{"formula": "amorphous HfO2 with 6.7 OH per nm²", "case": "reaction Hf(NEtMe)4 → HfC12H32N4(H)* (in which the surface's O-H bond parts, with what it took from the surface in brackets; Hf(NEtMe)4 = tetrakis(ethylmethylamido)hafnium) at a full inhibitor layer of butylphosphonic acid (bound by BuPO3H2 + OH* → PC4H10O3* + H2O; 3.3 per nm²), 1.19 nm² cell, gas at 10 Pa", "xc": "transition-state theory on optB88-vdW//r2SCAN+rVV10", "remark": "not checked against measurements; an unconfirmed saddle; one patch of a glass that a learned potential made; the product can fall back, so it assumes a further step that takes 1 s; with estimated vibrations", "log10 of the net rate per site in s⁻¹, ignoring competing reactions (150 °C)": -14.5, "log10 of the net rate per site in s⁻¹, ignoring competing reactions (250 °C)": -15.3, "log10 of the net rate per site in s⁻¹, ignoring competing reactions (350 °C)": -15.7}